We ran r2SCAN+rVV10 on HF on bare tetragonal rutile SnO2(110) (coverage 0.78 per nm², reacted: split into F (on Sn) and H (on O), 1 F-H bond opened) and found that its shortest F_ads–Sn_surf bond distance is 1.96 Å, its shortest H_ads–O_surf bond distance is 0.98 Å and its shortest donor-H-to-acceptor distance in O-H···F hydrogen bonds from the surface is 1.94 Å.